Simulation summary

With r²SCAN, we obtain for a CoSi2 contact to AlGaN2(10-10) an interface energy of 2.07 J/m².